Computed values

Compound; Space group; Method; Calculated excess of the least direct gap over the band gap by G0W0, before the exciton [eV]
LaKO2; R-3m; G₀W₀@r2SCAN; 0.00
Rb2Al2Se3S; P1; G₀W₀@r2SCAN; 0.02
Tl3BSe3; P21/m; G₀W₀@r2SCAN; 0.24
ScCs2Br5; Cmcm; G₀W₀@r2SCAN; 0.04